Relaxed structures from a DFT study of interstitial As at the 30° Shockley partial in Si (Fd-3m)

They can include metastable forms and reference structures, such as a clean host or a free molecule. Learned potentials proposed many of the starting structures, and made any amorphous part.

The defect in the dipole's cell (AsSi576, net moment 1 μB), relaxed in r2SCAN:
577
Lattice="20.5541 -18.8822 0.9265 19.5229 18.8822 -0.7957 0 0 15.3992" pbc="T T T"
Si 11.989 9.04 -0.317
Si 27.565 9.816 -0.272
Si 25.377 6.667 -0.173
Si 25.359 9.016 -0.186
Si 14.228 9.823 -0.206
Si 14.253 12.193 -0.189
Si 16.545 3.536 -0.081
Si 23.213 3.529 -0.059
Si 16.495 5.893 -0.149
Si 23.166 5.881 -0.12
Si 18.721 6.67 -0.121
Si 18.704 9.027 -0.14
Si 20.928 9.807 -0.136
Si 20.939 12.164 -0.111
Si 23.159 12.948 -0.137
Si 16.499 12.96 -0.122
Si 16.562 15.319 -0.053
Si 23.197 15.304 -0.073
Si 21.005 2.74 -0.037
Si 18.807 16.109 -0.026
Si 12.376 -0.411 0.139
Si 18.896 -0.398 0.089
Si 25.424 -0.423 0.14
Si 14.545 0.392 0.07
Si 21.097 0.386 0.076
Si 27.57 0.384 0.102
Si 19.035 -2.752 0.186
Si 12.418 -2.779 0.264
Si 25.706 -2.767 0.279
Si 28.073 -6.668 0.415
Si 10.285 -6.04 0.43
Si 10.282 -3.731 0.431
Si 8.047 -6.733 0.549
Si 30.309 -5.84 0.517
Si 30.299 -3.452 0.464
Si 5.881 -2.774 0.665
Si 32.576 -2.701 0.807
Si 5.961 -0.393 0.843
Si 3.8 0.41 0.931
Si 39.578 -0.407 1.057
Si 37.393 0.401 1.105
Si 32.829 -0.362 1.246
Si 4.071 2.765 1.156
Si 6.337 3.531 1.24
Si 6.378 5.896 1.319
Si 33.117 3.601 1.418
Si 33.131 5.939 1.468
Si 8.626 6.65 1.521
Si 30.906 2.856 1.639
Si 28.698 6.698 1.594
Si 28.686 9.04 1.621
Si 10.873 9.845 1.584
Si 9.191 -0.627 1.71
Si 10.95 2.697 1.68
Si 13.133 5.886 1.681
Si 26.496 5.889 1.741
Si 15.353 9.038 1.733
Si 24.251 9.797 1.748
Si 13.171 3.522 1.764
Si 26.535 3.535 1.797
Si 19.836 5.883 1.814
Si 15.363 6.676 1.759
Si 22.054 6.664 1.805
Si 22.034 9.016 1.786
Si 17.587 9.814 1.781
Si 24.253 12.145 1.77
Si 17.606 12.173 1.805
Si 19.837 12.954 1.823
Si 17.67 2.746 1.869
Si 24.328 2.742 1.871
Si 19.887 3.528 1.877
Si 19.893 15.311 1.891
Si 22.119 16.106 1.875
Si 15.585 -0.399 2.046
Si 22.183 -0.408 2.029
Si 28.797 -0.389 1.979
Si 11.246 0.37 2.035
Si 17.788 0.393 2.013
Si 24.356 0.389 2.034
Si 17.977 -16.112 2.082
Si 20.201 -15.317 2.069
Si 20.244 -12.961 2.144
Si 20.154 -3.543 2.124
Si 15.716 -2.754 2.131
Si 22.365 -2.76 2.138
Si 15.819 -12.162 2.193
Si 22.472 -12.178 2.165
Si 15.815 -9.814 2.223
Si 22.482 -9.82 2.197
Si 18.03 -9.03 2.189
Si 24.713 -9.043 2.248
Si 18.001 -6.678 2.181
Si 24.695 -6.682 2.231
Si 13.564 -5.909 2.239
Si 20.216 -5.896 2.176
Si 13.52 -3.555 2.191
Si 26.876 -3.533 2.237
Si 11.383 -9.074 2.339
Si 26.926 -5.895 2.312
Si 9.17 -2.886 2.322
Si 29.101 -2.713 2.322
Si 30.879 0.598 2.255
Si 29.198 -9.85 2.408
Si 11.37 -6.735 2.365
Si 31.445 -6.656 2.47
Si 6.942 -5.961 2.493
Si 6.963 -3.622 2.539
Si 33.694 -5.893 2.654
Si 33.736 -3.526 2.715
Si 7.267 0.366 2.69
Si 36.012 -2.769 2.802
Si 2.736 -0.407 2.85
Si 0.55 0.4 2.898
Si 36.302 -0.416 3.013
Si 34.134 0.382 3.101
Si 7.483 2.707 3.147
Si 34.206 2.761 3.292
Si 32.025 6.711 3.413
Si 9.75 3.437 3.537
Si 29.79 3.708 3.529
Si 9.753 5.829 3.479
Si 29.785 6.017 3.533
Si 11.991 9.036 3.536
Si 11.987 6.655 3.581
Si 14.229 9.821 3.647
Si 27.58 9.802 3.575
Si 14.312 2.741 3.732
Si 27.648 2.765 3.722
Si 16.489 5.89 3.702
Si 23.173 5.884 3.73
Si 18.716 6.669 3.73
Si 25.387 6.671 3.674
Si 18.703 9.026 3.709
Si 25.365 9.02 3.662
Si 20.928 9.807 3.714
Si 14.251 12.191 3.666
Si 20.946 12.164 3.736
Si 23.169 12.949 3.71
Si 16.495 12.958 3.732
Si 21.012 2.744 3.814
Si 16.536 3.531 3.773
Si 23.221 3.532 3.792
Si 16.552 15.317 3.801
Si 23.221 15.307 3.771
Si 18.795 16.107 3.827
Si 18.915 -0.397 3.944
Si 25.505 -0.401 3.949
Si 21.105 0.391 3.943
Si 27.683 0.399 3.88
Si 21.287 -16.114 3.985
Si 16.889 -15.313 4.029
Si 23.527 -15.319 4.015
Si 19.038 -2.751 4.038
Si 12.22 -0.428 4.046
Si 14.43 0.39 3.953
Si 16.918 -12.958 4.1
Si 23.579 -12.96 4.092
Si 19.138 -12.172 4.077
Si 19.141 -9.816 4.111
Si 21.364 -9.034 4.118
Si 21.34 -6.678 4.108
Si 16.892 -5.894 4.107
Si 23.565 -5.899 4.14
Si 16.834 -3.542 4.057
Si 23.507 -3.543 4.08
Si 12.41 -2.775 4.121
Si 25.727 -2.749 4.126
Si 25.82 -12.185 4.161
Si 12.504 -9.84 4.236
Si 25.842 -9.818 4.186
Si 14.707 -9.032 4.158
Si 14.684 -6.684 4.153
Si 28.081 -9.037 4.304
Si 28.086 -6.657 4.261
Si 10.241 -5.919 4.286
Si 10.222 -3.558 4.295
Si 30.337 -3.448 4.299
Si 8.044 -6.732 4.399
Si 30.325 -5.836 4.357
Si 5.923 -2.793 4.506
Si 32.629 -2.729 4.645
Si 6.151 -0.432 4.627
Si 3.95 0.393 4.729
Si 30.932 0.607 4.716
Si 39.515 -0.407 4.936
Si 32.996 -0.399 4.999
Si 37.324 0.397 4.989
Si 4.095 2.757 4.993
Si 6.354 3.523 5.072
Si 33.138 3.611 5.237
Si 6.389 5.892 5.159
Si 33.14 5.948 5.312
Si 30.936 2.863 5.358
Si 8.633 6.652 5.365
Si 10.873 9.851 5.433
Si 10.921 2.683 5.546
Si 13.123 5.877 5.538
Si 28.693 6.719 5.496
Si 28.684 9.055 5.497
Si 13.154 3.508 5.62
Si 26.537 3.545 5.647
Si 26.496 5.897 5.597
Si 15.357 6.668 5.611
Si 15.352 9.032 5.584
Si 22.034 9.018 5.636
Si 17.587 9.808 5.63
Si 24.25 9.796 5.597
Si 24.249 12.144 5.625
Si 28.987 -0.354 5.725
Si 17.674 2.75 5.717
Si 24.338 2.745 5.723
Si 19.891 3.532 5.726
Si 19.838 5.886 5.663
Si 22.056 6.666 5.653
Si 17.611 12.167 5.651
Si 19.843 12.952 5.668
Si 19.903 15.309 5.73
Si 22.132 16.107 5.713
Si 17.801 0.397 5.844
Si 17.966 -16.115 5.936
Si 20.192 -15.316 5.923
Si 15.611 -0.399 5.857
Si 22.233 -0.402 5.877
Si 24.432 0.391 5.867
Si 20.239 -12.959 5.995
Si 15.827 -12.155 6.039
Si 22.468 -12.171 6.016
Si 22.485 -9.812 6.047
Si 18.034 -9.025 6.04
Si 18.006 -6.673 6.034
Si 20.222 -5.891 6.026
Si 13.525 -3.557 6.04
Si 20.162 -3.536 5.974
Si 15.719 -2.753 5.974
Si 22.377 -2.754 5.986
Si 11.087 0.35 5.986
Si 15.819 -9.807 6.073
Si 24.719 -9.031 6.098
Si 24.709 -6.668 6.078
Si 13.568 -5.91 6.082
Si 26.911 -3.508 6.079
Si 11.384 -9.071 6.166
Si 11.373 -6.735 6.167
Si 26.944 -5.876 6.157
Si 29.15 -2.687 6.151
Si 29.201 -9.847 6.255
Si 31.444 -6.648 6.323
Si 6.935 -5.963 6.347
Si 9.143 -2.876 6.301
Si 6.944 -3.626 6.418
Si 33.693 -5.894 6.513
Si 33.738 -3.528 6.584
Si 2.811 -0.407 6.635
Si 7.099 0.396 6.645
Si 36.004 -2.764 6.661
Si 0.629 0.401 6.686
Si 36.191 -0.401 6.899
Si 9.144 -0.623 6.959
Si 33.988 0.423 6.992
Si 7.453 2.726 7.018
Si 34.174 2.785 7.144
Si 9.746 5.837 7.333
Si 32.031 6.717 7.26
Si 9.734 3.447 7.393
Si 29.851 3.553 7.357
Si 29.83 5.911 7.375
Si 11.981 6.661 7.433
Si 11.988 9.044 7.388
Si 27.564 9.822 7.428
Si 25.379 6.67 7.526
Si 25.359 9.018 7.513
Si 14.231 9.819 7.497
Si 14.258 12.187 7.516
Si 14.325 2.741 7.578
Si 27.662 2.767 7.566
Si 16.543 3.539 7.621
Si 23.223 3.53 7.64
Si 16.494 5.895 7.552
Si 23.169 5.883 7.58
Si 18.72 6.673 7.581
Si 18.703 9.029 7.561
Si 20.928 9.809 7.565
Si 20.939 12.165 7.59
Si 23.159 12.948 7.563
Si 16.504 12.955 7.576
Si 16.571 15.313 7.642
Si 23.197 15.305 7.627
Si 27.848 0.422 7.669
Si 21.013 2.742 7.663
Si 18.816 16.108 7.668
Si 21.307 -16.113 7.822
Si 12.371 -0.41 7.842
Si 18.903 -0.396 7.792
Si 25.631 -0.392 7.763
Si 14.538 0.393 7.775
Si 21.108 0.388 7.779
Si 16.876 -15.314 7.881
Si 23.543 -15.319 7.851
Si 23.588 -12.96 7.933
Si 19.136 -12.171 7.928
Si 16.83 -3.536 7.907
Si 23.524 -3.533 7.925
Si 19.036 -2.749 7.886
Si 16.914 -12.957 7.95
Si 25.828 -12.188 8.004
Si 19.144 -9.814 7.96
Si 25.846 -9.818 8.032
Si 14.704 -9.033 8.008
Si 21.368 -9.03 7.968
Si 14.676 -6.683 8.005
Si 21.349 -6.672 7.956
Si 16.885 -5.89 7.956
Si 23.576 -5.891 7.987
Si 12.416 -2.778 7.965
Si 25.751 -2.743 7.967
Si 12.491 -9.82 8.086
Si 28.087 -6.651 8.112
Si 10.284 -6.038 8.13
Si 10.28 -3.729 8.132
Si 28.084 -9.033 8.153
Si 8.045 -6.729 8.249
Si 30.323 -5.824 8.211
Si 30.332 -3.432 8.156
Si 5.881 -2.774 8.364
Si 32.616 -2.717 8.511
Si 5.961 -0.393 8.541
Si 3.801 0.411 8.628
Si 39.617 -0.41 8.727
Si 37.446 0.402 8.753
Si 32.889 -0.378 8.923
Si 4.072 2.766 8.854
Si 6.338 3.534 8.939
Si 6.38 5.899 9.017
Si 33.134 3.613 9.112
Si 33.139 5.951 9.165
Si 8.627 6.656 9.22
Si 30.921 2.882 9.316
Si 28.699 6.719 9.299
Si 28.686 9.056 9.324
Si 10.871 9.86 9.287
Si 9.186 -0.626 9.414
Si 10.948 2.698 9.381
Si 13.132 5.887 9.383
Si 26.503 5.898 9.439
Si 15.353 9.039 9.437
Si 24.251 9.798 9.448
Si 13.169 3.523 9.465
Si 26.549 3.546 9.496
Si 19.837 5.884 9.514
Si 15.363 6.676 9.461
Si 22.055 6.665 9.504
Si 22.035 9.018 9.487
Si 17.587 9.815 9.483
Si 24.253 12.147 9.471
Si 17.606 12.174 9.508
Si 19.837 12.956 9.524
Si 17.672 2.748 9.567
Si 24.349 2.745 9.566
Si 19.889 3.53 9.574
Si 19.892 15.313 9.591
Si 22.119 16.108 9.575
Si 15.586 -0.398 9.745
Si 22.263 -0.4 9.695
Si 28.856 -0.379 9.673
Si 11.242 0.37 9.738
Si 17.788 0.394 9.71
Si 24.471 0.39 9.67
Si 17.993 -16.113 9.769
Si 20.211 -15.314 9.761
Si 20.249 -12.957 9.839
Si 20.166 -3.534 9.817
Si 15.716 -2.752 9.83
Si 22.382 -2.752 9.826
Si 30.94 0.603 9.847
Si 15.827 -12.154 9.891
Si 22.477 -12.173 9.861
Si 15.82 -9.806 9.921
Si 22.487 -9.814 9.895
Si 18.036 -9.024 9.887
Si 24.719 -9.035 9.946
Si 18.009 -6.672 9.878
Si 24.705 -6.674 9.928
Si 13.565 -5.906 9.939
Si 20.225 -5.889 9.871
Si 13.52 -3.553 9.89
Si 26.896 -3.521 9.933
Si 11.386 -9.066 10.041
Si 26.936 -5.884 10.01
Si 9.168 -2.886 10.024
Si 29.124 -2.702 10.017
Si 29.2 -9.842 10.107
Si 11.371 -6.729 10.065
Si 31.444 -6.633 10.178
Si 6.941 -5.96 10.195
Si 6.961 -3.62 10.241
Si 33.7 -5.891 10.358
Si 33.75 -3.526 10.43
Si 7.261 0.366 10.393
Si 36.03 -2.769 10.497
Si 2.736 -0.406 10.547
Si 0.551 0.402 10.591
Si 36.416 -0.426 10.662
Si 34.293 0.405 10.694
Si 7.481 2.708 10.847
Si 34.246 2.774 10.973
Si 32.035 6.716 11.113
Si 9.748 3.438 11.236
Si 29.8 3.717 11.211
Si 9.752 5.831 11.178
Si 29.793 6.024 11.231
Si 11.989 9.041 11.236
Si 11.985 6.659 11.28
Si 14.227 9.825 11.35
Si 27.58 9.804 11.28
Si 14.312 2.74 11.431
Si 27.656 2.79 11.431
Si 16.489 5.889 11.402
Si 23.176 5.882 11.426
Si 18.716 6.669 11.43
Si 25.388 6.671 11.373
Si 18.703 9.027 11.41
Si 25.365 9.021 11.362
Si 20.928 9.809 11.414
Si 14.249 12.195 11.372
Si 20.944 12.166 11.438
Si 16.494 12.962 11.435
Si 23.167 12.95 11.411
Si 21.017 2.743 11.508
Si 16.537 3.531 11.471
Si 23.226 3.528 11.484
Si 16.552 15.321 11.507
Si 23.218 15.308 11.472
Si 18.794 16.111 11.529
Si 18.938 -0.395 11.624
Si 25.533 -0.394 11.642
Si 21.138 0.39 11.608
Si 27.714 0.431 11.561
Si 21.288 -16.112 11.682
Si 16.918 -15.3 11.717
Si 23.528 -15.318 11.713
Si 19.044 -2.749 11.732
Si 12.221 -0.428 11.746
Si 14.431 0.389 11.651
Si 23.58 -12.959 11.79
Si 16.932 -12.947 11.795
Si 19.148 -12.165 11.774
Si 19.146 -9.81 11.808
Si 21.368 -9.03 11.816
Si 21.342 -6.674 11.805
Si 16.896 -5.891 11.804
Si 23.566 -5.898 11.836
Si 16.838 -3.539 11.753
Si 23.508 -3.539 11.774
Si 12.41 -2.775 11.821
Si 25.728 -2.749 11.819
Si 25.822 -12.183 11.859
Si 12.508 -9.836 11.935
Si 25.843 -9.815 11.885
Si 14.712 -9.028 11.857
Si 14.687 -6.68 11.851
Si 28.084 -9.028 12.003
Si 28.088 -6.645 11.965
Si 10.242 -5.919 11.988
Si 10.222 -3.558 11.996
Si 30.332 -3.387 12.019
Si 8.043 -6.731 12.102
Si 30.325 -5.795 12.068
Si 5.921 -2.793 12.208
Si 31.325 0.758 12.201
Si 32.645 -2.67 12.34
Si 6.141 -0.43 12.331
Si 3.937 0.393 12.435
Si 33.264 -0.369 12.609
Si 39.522 -0.403 12.637
Si 37.335 0.401 12.687
Si 4.09 2.758 12.695
Si 6.351 3.523 12.773
Si 33.188 3.637 12.931
Si 6.387 5.892 12.859
Si 30.992 2.921 13.032
Si 33.165 5.967 13.011
Si 8.631 6.653 13.064
Si 10.87 9.857 13.131
Si 10.921 2.684 13.245
Si 13.123 5.876 13.235
Si 28.695 6.707 13.199
Si 28.686 9.046 13.198
Si 13.155 3.507 13.318
Si 26.494 5.896 13.297
Si 15.357 6.668 13.31
Si 22.057 6.663 13.35
Si 15.352 9.032 13.284
Si 22.034 9.016 13.334
Si 17.586 9.81 13.331
Si 24.25 9.795 13.297
Si 24.249 12.143 13.324
Si 17.676 2.748 13.413
Si 24.328 2.743 13.422
Si 19.892 3.529 13.421
Si 26.526 3.544 13.354
Si 19.839 5.883 13.36
Si 17.61 12.169 13.353
Si 19.841 12.954 13.37
Si 19.899 15.312 13.434
Si 22.128 16.108 13.416
Si 15.621 -0.4 13.549
Si 17.814 0.394 13.53
Si 17.969 -16.112 13.635
Si 20.194 -15.318 13.622
Si 28.522 -0.481 13.594
Si 22.219 -0.404 13.562
Si 24.41 0.39 13.554
Si 20.237 -12.963 13.695
Si 22.464 -12.18 13.715
Si 15.846 -12.14 13.737
Si 22.474 -9.825 13.746
Si 18.041 -9.019 13.739
Si 18.008 -6.669 13.732
Si 20.223 -5.89 13.724
Si 13.527 -3.558 13.739
Si 20.16 -3.536 13.671
Si 15.722 -2.754 13.671
Si 22.374 -2.756 13.681
Si 11.089 0.351 13.685
Si 15.828 -9.797 13.772
Si 24.704 -9.053 13.798
Si 24.679 -6.699 13.779
Si 13.57 -5.912 13.781
Si 26.838 -3.577 13.783
Si 11.385 -9.075 13.866
Si 11.375 -6.738 13.867
Si 26.906 -5.927 13.863
Si 29.052 -2.767 13.877
Si 29.199 -9.845 13.954
Si 31.438 -6.639 14.024
Si 6.935 -5.963 14.049
Si 9.143 -2.876 14.001
Si 6.944 -3.625 14.119
Si 33.685 -5.874 14.212
Si 33.724 -3.501 14.286
Si 2.793 -0.405 14.346
As 30.658 -0.054 14.279
Si 7.098 0.395 14.345
Si 35.997 -2.754 14.366
Si 0.604 0.4 14.408
Si 36.208 -0.393 14.612
Si 9.145 -0.623 14.656
Si 34.017 0.436 14.722
Si 7.452 2.726 14.717
Si 34.182 2.795 14.853
Si 9.745 5.836 15.032
Si 32.023 6.696 14.958
Si 9.733 3.447 15.092
Si 29.844 3.483 15.058
Si 29.823 5.862 15.07
Si 11.982 6.659 15.13
Si 14.326 2.74 15.276
Si 27.63 2.729 15.267
Si 21.298 -16.114 15.528
Si 16.881 -15.311 15.583
Si 23.537 -15.323 15.555
Si 23.582 -12.965 15.635
Si 19.136 -12.173 15.63
Si 23.492 -3.555 15.631
Si 16.828 -3.54 15.607
Si 16.916 -12.955 15.652
Si 25.824 -12.195 15.705
Si 19.14 -9.818 15.661
Si 25.839 -9.827 15.733
Si 14.7 -9.041 15.708
Si 21.362 -9.038 15.669
Si 14.673 -6.69 15.705
Si 21.335 -6.684 15.658
Si 16.883 -5.894 15.656
Si 23.557 -5.909 15.69
Si 12.487 -9.836 15.786
Si 28.077 -9.045 15.854
